Simulation summary

crystal & case & method & vertical displacement of SiCl at 111.6 fs [angstrom] & vertical displacement of SiCl at 140.2 fs [angstrom] \\
\hline
Si(100)(2×1) with H–Si–Si–H dimers after replacement of H by Cl to a coverage of 3.4 × 10¹⁴ atoms/cm² & recoil ejection of SiCl from the surface, kick along the outward normal to the group SiCl as a whole, which has 3 Si-Si bonds to the surface and whose Si lies 1.96 Å below the highest atom, 1.18 nm² cell at 0 K, one trajectory after a recoil of 10.13 eV & r2SCAN molecular dynamics & 3.53 & 4.00 \\